First-principles data

crystal	symmetry	system	theory	typical distance from Ni to the nearest Ni [Å]	typical distance from Ni to the nearest Mo [Å]	typical distance from Mo to the nearest Mo [Å]
Mo	Im-3m	Ni randomly substituted for Mo, 12.0 defects per 100 lattice sites	PBEsol	2.97	2.63	2.63